Calculated properties

At the LAK on r2SCAN geometries level, an In atom (bonded to 5 O at 2.06 to 2.41 Å) in a-In–Ga–Zn–O with cation ratio In:Ga:Zn = 4:1:1 (defect-free quenched configuration #5) (remark: such values missed their lab check, which had only other elements; a learned potential made the glass; the sign means little, as η is near 1) shows a ¹¹⁵In quadrupolar coupling constant C_Q of 205 MHz.
According to DFT-r2SCAN, Ca on Ga's site next to S on N's site in wurtzite GaN [P63mc] (charge 0, C3v symmetry, local vibrational mode: the highest of 2, 2-fold degenerate, in a phonon gap) (remark: its lab check passed, but had no case like this) has a harmonic isotope shift for ³²S → ³⁴S at the S atom of the defect of -8.4 1/cm.
According to LAK on r2SCAN geometries, an O atom (bonded to 2 In and 1 Ga at 1.76 to 2.16 Å) in amorphous ternary oxide containing indium and gallium in a mole ratio of 2 to 1 (defect-free quenched configuration #7) (remark: such values missed their lab check; a learned potential made the glass; the sign means little, as η is near 1) has a ¹⁷O quadrupolar coupling constant C_Q of 5.24 MHz.
At the HISS level, yttrium-site hafnium in C-type yttrium oxide (yttrium site having 6 oxygen neighbours, mean distance 2.28 Å, excess of spin-up over spin-down worth 1 μB at charge 0 and 0 μB at charge -1, charge 0 relaxed to a metastable form) (remark: a lower electronic state was found; the host also self-traps holes; such values missed their lab check) shows a free-to-bound emission linewidth at 0 K (hole capture in charge state -1) of 0.47 eV.
At the PBEsol ΔSCF on r2SCAN+rVV10 geometries level, a Ti atom (in I3Ti; bonded to 3 I, and to 2 O of the surface) of the adsorbed product of the step O-H* + TiI4 → O-TiI3* + HI on TiO2(001) (anatase, hydroxylated, terminal OH at 4.7 nm⁻²) (surface coverage 0.78 nm⁻²) (remark: its lab check passed, but had no case like this; the real surface's full reconstruction is left out; the product may have lower forms; less sure for a transition metal in a compound) shows a Ti 2p3/2 relative binding energy (substrate line set to zero) of -1.04 eV.
According to r2SCAN on r2SCAN+rVV10 geometries, a W atom (in F6W; bonded to 6 F, and to O of the surface) of reacted WF6 (turned into F6OW (with O from the slab, on Al)) on (OH + H)/AlN(10-10) (one Al-OH bond per top Al, one N-H bond per top N) (surface coverage 1.08 nm⁻²) (remark: the surface is metastable, as it has a lower form; other products may be lower) has a ground-state Bader charge of W of 3.24 e.
At the ωB97M-V//ωB97X-D3(BJ) level, the gas-phase dissociation Rh(iPr-amd)(C2H4)⁺ → Rh(iPr-amd) + C2H4⁺ (iPr-amd: N,N'-diisopropylacetamidinato) (remark: not checked against measurements; a ground state's spin is unsure; spin-contaminated) shows a dissociation energy at 0 K of 5.68 eV.
According to DFT-r2SCAN, an In atom (bonded to 6 O; 3.08 Å from the defect) at interstitial H (charge -1; as H on metal; nearest metals Zn at 1.6 Å, In at 2.2 Å, Zn at 2.4 Å, In at 3.1 Å and Zn at 3.1 Å) in amorphous In-Zn oxide (In:Zn = 1:2) (remark: such values missed their lab check, which had only other elements; a learned potential made the glass; usually not the lowest form at this charge) has a ¹¹⁵In quadrupolar coupling constant C_Q of 193 MHz and an asymmetry parameter of the nuclear quadrupole interaction of 0.10.
At the r2SCAN+rVV10 level, wurtzite AlN co-doped with Zn (16.7% of cation sites) and Zr (16.7% of cation sites) ((0001)-oriented film at +2% biaxial strain, single Al32Zn8Zr8N48 special quasirandom structure, lowest unconstrained polarization-switching path found for 48 formula units) shows a V‡ per cation site of 23.28 Å3, a c/a ratio at the transition state of 1.517 and a theoretical energy gap (at the transition state) of 2.1 eV.
According to RPBE ΔSCF on r2SCAN+rVV10 geometries, a surface Cu atom (bonded to 8 Cu, and to S of the adsorbate; 0.1 Å above the adsorbate-free surface's top heavy atom) beside intact adsorbed H2S on clean Cu(100) surface (surface coverage 0.99 nm⁻²) has an EB(Cu 2p3/2) (EF = 0, calibrated to one experimental line) of 932.70 eV and a Cu 2p3/2 relative binding energy (substrate line set to zero) of -0.11 eV.
According to HSE06 on r2SCAN geometries, the recoil ejection of HfF5 from the surface of initially bare monoclinic HfO2(-111), then modified (O replaced by 2 F: 10.7 per nm²) (kick along the outward normal to the group HfF5 as a whole with ligands that it shared with its neighbours, which has 2 Hf-F and 3 F-Hf bonds to the surface and whose Hf lies 1.89 Å below the highest atom, 1.31 nm² cell at 0 K) (remark: not checked against measurements) has an unrelaxed removal energy of neutral HfF5 (all atoms fixed) of 13.95 eV.
At the PBEsol ΔSCF on r2SCAN geometries level, an added Si atom (bonded to 4 O at 1.61 to 1.69 Å; 3.6 Å into the monoclinic HfO2(010) from the electrode's outer plane) at Si on Hf's site (3.6 Å into the monoclinic HfO2(010) from the electrode's outer plane) in a stack of monoclinic HfO2(010) between TiN(001) electrodes with 3.7 more O per nm² (remark: atoms' shifts narrowly missed their lab check; one small model of the interface; includes a wider rearrangement of the stack; the oxide's binding energies are probably too high) shows a Si 2p core-electron binding energy (CEBE) from the Fermi level, with one-line calibration to experiment of 102.72 eV.
According to RPBE, VN [Fm-3m] (in tension along [111], other stresses relaxed) (remark: in r2SCAN the structure is unstable, or nearly so, even before it's strained) has a true stress at 15% elongation of 37.8 GPa, a true stress at 17.5% elongation of 44.9 GPa, a true stress at 20% elongation of 52.3 GPa, a true stress at 22.5% elongation of 59.6 GPa, a true stress at 25% elongation of 66.3 GPa and a true stress at 27.5% elongation of 72.3 GPa.
According to ωB97M-V/SMD//B3LYP-D4 with no outer waters, the aqueous [Pt(NH3)2(OH)4] complex (oct., spin mult. 1) has an IAO-derived charge on the platinum atom of 1.67 e, a mean IAO partial charge per coordinated ammonia molecule of 0.32 e, an average IAO charge per hydroxide ligand of -0.58 e and an IAO charge on the most positive H of 0.379 e.
At the r2SCAN+rVV10 level, the etch step (*Si)2SiF2 + Cl2(g) → (*Si)SiClF2 + *SiCl (Cl2 breaking the Si-Si back bond; once the site has reacted with 1 F2) on Si(100)-(2×1):F with one F per dimer atom (cell area 1.18 nm²) (remark: not checked against measurements; the molecule's second half may instead land elsewhere or escape) shows an E(product) − E(separated reactants) of -2.59 eV.
At the DFT-PBEsol level, an adsorbed 2-atom W cluster on the clean hexagonal La2O3 (0001) facet (lowest-energy structure found, unreacted with the surface) (remark: the same calculation in r2SCAN+rVV10 missed its lab check) shows an energy per atom to break the cluster up completely into isolated adatoms on the surface of 1.50 eV, a binding energy of one atom to the rest of the adsorbed cluster, relative to an isolated adatom (positive if bound) of 3.00 eV, a formation energy per atom relative to the bulk metal of 4.45 eV and a per-atom atomization energy of the supported cluster, to free atoms and the bare surface of 4.69 eV.
At the one-shot HSE06 on r2SCAN+rVV10 orbitals and geometries level, an unsupported (110) slab of rutile GeO2 (space group P42/mnm) containing 6 cation layers (p(2×1), clean surfaces, 2 Y on Ge sites plus 1 O vacancy per 36 Å², dopants one cation layer below the surface) (remark: not checked against measurements; the k-mesh can miss a band edge) shows an ionisation energy I for the face near the dopant sites of 8.58 eV, an ionization potential on the side away from the dopants of 9.04 eV, an electron affinity Eea of the film face nearer the dopant atoms of 5.43 eV, an electron affinity (EA) at the face farther from the dopants of 5.89 eV and a theoretical energy gap (counting any surface states) of 3.1 eV.
According to rev-vdW-DF2, RhCl(PF3)2 adsorbed on the Rh(211) surface precovered with 4.5 × 10^14 Si atoms/cm² (supercell area of 1.78 nm²) (remark: a bond is so stretched that an adsorbate may be little more than its pieces; it may split as it lands) has a smallest bond length between Rh of the adsorbate and Si of the surface of 2.40 Å, a shortest rhodium-rhodium bond from adsorbate to surface of 2.80 Å, a smallest bond length between Cl of the adsorbate and Rh of the surface of 2.42 Å, a longest intra-adsorbate Rh-P bond length of 2.25 Å and a longest intra-adsorbate F-P bond length of 1.59 Å.
According to r2SCAN ΔSCF, a Ga atom (neighbours O at 1.85, 1.91 and 1.93 Å; H at 1.57 Å; nearest metal Ga at 3.00 Å; 1.57 Å from the defect) at an O vacancy holding one H (charge +1; as H on metal; the missing O was bonded to 1 In and 2 Ga; nearest metals Ga at 1.9 Å, In at 2.3 Å, Ga at 2.8 Å, In at 3.5 Å and In at 3.6 Å) in amorphous ternary oxide containing indium and gallium in a mole ratio of 1 to 1 (remark: not checked against measurements; a learned potential made the glass; without the cell's charged background, about 0.2 eV higher per unit of positive charge) has a XPS chemical shift ΔEb of the Ga 2p level relative to its mean in the defect-free film of -0.25 eV.
At the DFT-r2SCAN level, Ta_Ti-doped cubic SrTiO3 (Pm-3m) at 3.7% Ti-site occupancy (6.2×10^20 cm^-3) (neutral dopants arranged periodically, fixed undoped r2SCAN cell, without spin-orbit interaction) (remark: the same calculation in HSE06 missed its lab check; forms that distort the whole host were lower) shows a Fermi level with the valence band maximum set to zero of 2.467 eV, an optical effective mass of electrons m*_opt of 0.710 m_e and a ħω_p of 1.10 eV.
According to binary-encounter-Bethe (BEB) theory on G0W0 levels//ωB97X-D3(BJ), gaseous HNC (name: hydrogen isocyanide) (remark: this method missed its lab check) has a peak electron-impact TICS of 3.72 Å².
According to ωB97M-V/C-PCM//B3LYP-D4, the aqueous cleavage of the Si-N bond of the silicon oxynitride cluster model Si(OSiH3)2(NH2)-NHSiH3 by HF with H3PO4 (explicit solvation by 3 extra waters, 1 molar etchant in preassociated form, associative channel, distinct from the lowest channel identified) (remark: this method missed its lab check; a structure keeps a stray imaginary mode; ωB97M-V's Si-N barriers are far below those from measured etch rates) has a Gibbs free energy barrier at 25 °C (largest rise from the reactants or any preceding minimum) of 74.9 kJ/mol.
According to optB88-vdW//rev-vdW-DF2, AlCl3 on aluminum-terminated γ-TiAl(110) with a pre-existing chlorine coverage of 8.8 atoms per nm² (supercell area of 1.37 nm²) (remark: the same calculation in rev-vdW-DF2 missed its lab check on clean surfaces; the surface itself rearranges; the layer rearranges into a higher form than its reference, and a lower one may exist; an adsorbed state may be short-lived; the layer has a lower arrangement that the search missed; the search may have missed a lower arrangement of the layer; may include a further rebuilding of the surface; the layer is metastable) has a chemisorption or physisorption energy (negative if bound) of -0.61 eV and a weakening of adsorption relative to the clean surface (positive if weaker) of 1.39 eV.
According to rev-vdW-DF2, the band of the skeletal bend at CH bonded to two C and Ru (mixed with the antisymmetric Ru-C stretch of CH bonded to two C and Ru; the lower in wavenumber of 2 such; 2 modes per cell) at the reacting site before the step O-Ru(C5H5)* + H2O → O-Ru(OH)* + CpH (earlier: RuCp2 binds at O-H and loses Cp as CpH) on α-cristobalite SiO2(101) with 4.9 single silanols per nm² (1.6 nm² cell) (remark: such values missed their lab check in r2SCAN+rVV10) has a mean harmonic wavenumber weighted by IR intensity of 561 1/cm.
According to HSE06 + transition-state theory with a kT/h prefactor, a regular oxygen atom near the interface of amorphous SiO2 on β-phase Ga2O3(-201) (1.4 Å into the amorphous SiO2 from interface 1, total charge +1, reaction: among the atoms of O-H, a step that breaks Ga-O and O-H and forms O-H) (remark: one path at one site in one model; a more direct path may be much lower; not checked against measurements) has a lg(kf/s⁻¹), ZPE-corrected, at 125 °C of 6.6 and a lg(kf/s⁻¹), ZPE-corrected, at 400 °C of 9.4.
At the ωB97M-V/SMD//B3LYP-D4 level, HF-mediated Si–N bond cleavage in the Si(NH2)3-NH2 cluster model of SiN_x in water (etchant 1 mol dm⁻³, 1 additional explicit solvent water, associative mechanism) (remark: this method missed its lab check; the change with temperature is unreliable; ωB97M-V's Si-N barriers are far below those from measured etch rates) shows a Gibbs free energy barrier at 80 °C (largest rise from the reactants or any preceding minimum) of 20.7 kJ/mol and a lg(k/s⁻¹) per bond from Eyring theory at 80 °C and c(etchant) = 1 mol/L of 9.8.
According to ωB97M-V/SMD//B3LYP-D4, Si-O bond breaking by aqueous N(CH3)4⁺ OH⁻ etchant in the Si(CH3)2(OH)-OSi(OH)3 cluster model of low-k carbon-doped oxide (3 additional explicit water molecules, 1 M preassociated etchant, associative pathway) (remark: this method missed its lab check; the change with temperature is unreliable) has a Gibbs free energy barrier at 80 °C (largest rise from the reactants or any preceding minimum) of 84.2 kJ/mol and a log10(k_Eyring/s⁻¹) per bond at 80 °C with 1 mol/L pre-associated etchant of 0.4.
According to DFT-r2SCAN, interstitial H in amorphous In-W-Zn oxide (In:W:Zn = 3:1:2) (remark: a learned potential made the glass; not checked against measurements; leaves out levels buried in the valence band) has a standard deviation over sites of the occupied Kohn-Sham defect level, charge -1, hydroxyl beside two trapped electrons of 0.30 eV.
At the DFT-PBEsol level, grain boundary diffusion of Ge in bcc Mo along the Σ5(310)[001] symmetric tilt boundary (remark: the same calculation in r2SCAN missed its lab check) shows an Em of the Ge interstitial/interstitialcy along [001] of 1.13 eV and an Em of the Ge interstitial/interstitialcy along [1-30] of 1.13 eV.
According to harmonic transition-state theory on RPBE//rev-vdW-DF2, the reaction Ir(C2H4)2(acac)* + H* → Ir(C2H4)2* + Hacac* on Ir(211) precovered with 5.5 H per nm² (1.82 nm² cell, Hacac: acetylacetone (enol), acac: acetylacetonate) (remark: the barrier may be too low, as DFT didn't follow the whole path; DFT didn't follow the whole path; may be too fast, as any rise to the separated fragments isn't counted) has a log10 of the forward rate constant in s⁻¹ at 200 °C, per site at unit coverages of 5.0, a log10 of the forward rate constant in s⁻¹ at 300 °C, per site at unit coverages of 6.5 and a log10 of the forward rate constant in s⁻¹ at 400 °C, per site at unit coverages of 7.6.
According to DFT-r2SCAN, magnesium diffusing by the vacancy mechanism in Al3Ni2 [P-3m1] (replacing aluminum, with an aluminum-site vacancy as its partner) (remark: not checked against measurements; an upper bound; activation energies built on it missed their lab check) has a migration barrier within the (001) plane of 1.02 eV, an upper-bound activation energy for migration in three dimensions of 1.34 eV and an energy of the highest solute–vacancy exchange transition state above the lowest-energy solute–vacancy pair of 0.26 eV.
According to harmonic transition-state theory on rev-vdW-DF2, the reaction SiCl2I* → SiCl2* + I* on Ni/Si-terminated NiSi(010) (axes b < a < c) (remark: this method missed its lab check on barriers) has a 200 °C forward rate constant, log10(k/s⁻¹) of 12.0, a 300 °C forward rate constant, log10(k/s⁻¹) of 12.2, a 400 °C forward rate constant, log10(k/s⁻¹) of 12.3 and a 300 °C reverse rate constant per site at unit coverages, log10(k/s⁻¹) of 5.1.